According to mBEEF, Ti2ZnGe in I4/mmm has a cell volume per atom of 15 Å3/atom. According to r2SCAN, orthorhombic Cs₃FrBr₄ in Cmmm, no. 65 has a cell volume per atom of 50 Å3/atom. According to LDA, CaCu2Se2 in P-3m1 has a cell volume per atom of 18 Å3/atom. According to PET-OMat-S (machine-learned potential), Cd3ZnS4 in Amm2 has a cell volume per atom of 25 Å3/atom. At the PBEsol level, cubic Fe₅Hf in F-43m, no. 216 (+3.6% axial strain in the [110] direction) shows a cell volume per atom of 13 Å3/atom. At the r2SCAN+SOC level, trigonal Sc₃Sb₂Te in P-3m1, no. 164 shows a cell volume per atom of 26 Å3/atom. At the B1WC level, rhombohedral ZnRb₄Sb₂ in R-3m, no. 166 shows a cell volume per atom of 46 Å3/atom. At the r2SCAN level, rhombohedral TaSi₃C₄ in R3m, no. 160 shows a cell volume per atom of 11 Å3/atom. According to MACE-MPA-0 (machine-learned potential), tetragonal SiGe₃O₈ in P-4, no. 81 (-2.4% biaxial strain parallel to (001)) has a cell volume per atom of 16 Å3/atom. At the HISS level, tetragonal Ru₂LaP₂ in I4/mmm, no. 139 shows a cell volume per atom of 17 Å3/atom. According to r2SCAN-L, CrPt in P4/mmm (remark: not the ground state) has a cell volume per atom of 14 Å3/atom. According to r2SCAN+D3(BJ), cubic InCu₄La in F-43m, no. 216 (+2% biaxial strain parallel to (001)) has a cell volume per atom of 17 Å3/atom. At the r2SCAN level, kesterite copper cadmium germanium selenide shows a cell volume per atom of 23 Å3/atom. According to PET-MAD-S 1.6 (machine-learned potential), tetragonal CdPb₄S₃Se₂ in I4mm, no. 107 has a cell volume per atom of 27 Å3/atom. According to PBEsol, rhombohedral Si₂GeSn in R3m, no. 160 (at 8 GPa) has a cell volume per atom of 22 Å3/atom. According to vdW-DF-cx, trigonal AlGaNP in P3m1, no. 156 (at 4.5 GPa) has a cell volume per atom of 15 Å3/atom.